Simulation summary

VMoSi, slab model of the (10-10) surface, ≈12-Å-thick layer, indices in the ordered crystal's lattice basis
functional: HSE12
calculated band gap: 0.00 eV